Simulation summary

ScPtAg in P4/nmm, #129, neutral vacant Ag site, supercell of 24 atoms | HSE | near-Fermi-level density of states (DOS, window half-width ≈ 0.4 eV) 0.449 states/eV per atom
Sr2Au3Zn4Sn in P-4m2, #115, neutral vacant Au site (4-fold site), supercell of 30 atoms | HISS | near-Fermi-level density of states (DOS, window half-width ≈ 0.4 eV) 0.357 states/eV per atom
B2 VRu in Pm-3m, Ti substituting for V, 1 in 16 | GGA-PBEsol | near-Fermi-level density of states (DOS, window half-width ≈ 0.4 eV) 1.585 states/eV per atom
Y8As4PSe3 in R-3m, #166, neutral antisite Se on the As sublattice (site 2 of 2), supercell of 32 atoms | GGA-PBEsol | near-Fermi-level density of states (DOS, window half-width ≈ 0.4 eV) 0.309 states/eV per atom
B20 NiSi, substitutional Ti impurity at the Ni site, substitution level 1/16 | r²SCAN (remark: doubtful: the average over energy may be far from the value at the Fermi level itself, and can even change the other way) | near-Fermi-level density of states (DOS, window half-width ≈ 0.4 eV) 0.307 states/eV per atom
Ni2AgAl3 in P3m1, #156, substitutional Cu impurity at the Ni site (6-fold site), substitution level 1/8 | optB88-vdW | near-Fermi-level density of states (DOS, window half-width ≈ 0.4 eV) 0.492 states/eV per atom
gamma′-Ni3Al in Pm-3m, #221, neutral vacant Ni site, supercell of 32 atoms | GGA-PBEsol | near-Fermi-level density of states (DOS, window half-width ≈ 0.4 eV) 1.030 states/eV per atom | spin polarisation near the Fermi level -19.63 % | total spin magnetic moment of the cell 4.345 Bohr magnetons | largest atomic spin magnetic moment 0.248 Bohr magnetons
Ta2Co3Si in P63/mmc, #194 | r²SCAN+SOC | near-Fermi-level density of states (DOS, window half-width ≈ 0.4 eV) 0.926 states/eV per atom
Ca6MgGa in C2/m, #12, substitutional Li impurity at the Ga site, substitution level 1/4 | HSE12s | near-Fermi-level density of states (DOS, window half-width ≈ 0.4 eV) 0.739 states/eV per atom
Ta2GaC MAX phase in P63/mmc, #194, substitutional Ge impurity at the Ga site, substitution level 1/8 | GGA-PBEsol | near-Fermi-level density of states (DOS, window half-width ≈ 0.4 eV) 0.366 states/eV per atom
B1 InSe, substitutional Ca impurity at the In site, substitution level 1/16 | r²SCAN | near-Fermi-level density of states (DOS, window half-width ≈ 0.4 eV) 0.401 states/eV per atom
L21 MnCo2Al, substitutional Zn impurity at the Mn site, substitution level 1/8 | WC | near-Fermi-level density of states (DOS, window half-width ≈ 0.4 eV) 0.797 states/eV per atom | spin polarisation near the Fermi level 46.14 % | total spin magnetic moment of the cell 28.42 Bohr magnetons | largest atomic spin magnetic moment 2.636 Bohr magnetons
xifengite (Fe5Si3), substitutional Ir impurity at the Fe site (8-fold site), substitution level 1/20 | r²SCAN | near-Fermi-level density of states (DOS, window half-width ≈ 0.4 eV) 0.661 states/eV per atom | spin polarisation near the Fermi level -59.51 % | total spin magnetic moment of the cell 36.06 Bohr magnetons | largest atomic spin magnetic moment 2.340 Bohr magnetons
In4GaTe3Se2 in C2/m, #12 | r²SCAN | near-Fermi-level density of states (DOS, window half-width ≈ 0.4 eV) 0.428 states/eV per atom
CeNiBi in F-43m | PBEsol+SOC | near-Fermi-level density of states (DOS, window half-width ≈ 0.4 eV) 2.382 states/eV per atom | largest atomic spin magnetic moment 0.669 Bohr magnetons | max. abs. orbital moment on a single atom 0.617 Bohr magnetons
Ti2Ta4Nb in P-1, #2, neutral antisite Ta on the Ti sublattice, supercell of 35 atoms | rev-vdW-DF2 | near-Fermi-level density of states (DOS, window half-width ≈ 0.4 eV) 1.419 states/eV per atom
TaWSSe3 in P-3m1, #164, substitutional P impurity at the Se site (site 2 of 3), substitution level 1/18 | optB88-vdW | near-Fermi-level density of states (DOS, window half-width ≈ 0.4 eV) 0.339 states/eV per atom
W2VSnS8 in Cm, #8, substitutional Ta impurity at the W site (site 1 of 2), substitution level 1/4 | rVV10 | near-Fermi-level density of states (DOS, window half-width ≈ 0.4 eV) 0.514 states/eV per atom | spin polarisation near the Fermi level -6.36 % | total spin magnetic moment of the cell 1.263 Bohr magnetons | largest atomic spin magnetic moment 0.571 Bohr magnetons
PtPdSi2 in P21/m, Al substituting for Si (site 1 of 2), under -2% of biaxial strain in the (100) plane (on the ordered crystal's own axes), 12.5% Al | optB88-vdW | near-Fermi-level density of states (DOS, window half-width ≈ 0.4 eV) 0.216 states/eV per atom
Zr3IrRhAuZn3 in P3, #143, substitutional In impurity at the Ir site, substitution level 1/6 | r²SCAN+rVV10 | near-Fermi-level density of states (DOS, window half-width ≈ 0.4 eV) 0.563 states/eV per atom
Hf2TiV2S10 in P-3m1, #164, neutral vacant S site (site 2 of 5), supercell of 45 atoms | r²SCAN | near-Fermi-level density of states (DOS, window half-width ≈ 0.4 eV) 0.376 states/eV per atom | spin polarisation near the Fermi level 84.74 % | total spin magnetic moment of the cell 8.001 Bohr magnetons | largest atomic spin magnetic moment 1.251 Bohr magnetons
RhPt2Zn4 in I4/mmm, #139 | r²SCAN+D3(BJ) | near-Fermi-level density of states (DOS, window half-width ≈ 0.4 eV) 0.265 states/eV per atom
γ2-Mn5Al8, substitutional Si impurity at the Mn site (next to 6 Al and 6 Mn), substitution level 1/10 | HSE12s | near-Fermi-level density of states (DOS, window half-width ≈ 0.4 eV) 0.394 states/eV per atom | spin polarisation near the Fermi level -19.23 % | total spin magnetic moment of the cell 35.4 Bohr magnetons | largest atomic spin magnetic moment 4.326 Bohr magnetons
HfTi4C2N3 in C2/m, neutral N-on-C antisite, 30-atom cell | HSE | near-Fermi-level density of states (DOS, window half-width ≈ 0.4 eV) 0.273 states/eV per atom